Calculated properties

crystal; space group; system; method; result
beta-Ga2O3; C2/m; Ir substituting for Ga (Ir(Ga)), charge +2, spin 1, on the Ga site with 6 O at a mean 2.00 Å, about Cs symmetry, nucleus: O with 1 Ir at 1.91 Å and 2 Ga at 1.92 Å, 1.91 Å from the atom with the most spin; HSE06; "isotropic ¹⁷O hyperfine constant A_iso -9.86 MHz; ¹⁷O anisotropic HFCC A_aniso (A∥ = A_iso + 2A_aniso) -11.9 MHz; ¹⁷O CQ 5.25 MHz; quadrupolar asymmetry parameter ηQ 0.75; net spin within the atom's Voronoi cell 0.199 electrons; s-orbital spin population in the atom's PAW sphere 0.004 electrons"
argutite (GeO2); -; Co substituting for Ge (Co(Ge)), charge 0, spin 1/2, about D2h symmetry, nucleus: O with 3 Ge at 1.88 to 1.91 Å, 3.92 Å from the atom with the most spin, mean of 8 alike; HSE06; "isotropic ¹⁷O hyperfine constant A_iso -0.42 MHz; ¹⁷O anisotropic HFCC A_aniso (A∥ = A_iso + 2A_aniso) -0.41 MHz; ¹⁷O CQ 8.03 MHz; quadrupolar asymmetry parameter ηQ 0.09; net spin within the atom's Voronoi cell 0.001 electrons; p contribution to the site's PAW-sphere spin magnetisation 0.001 electrons"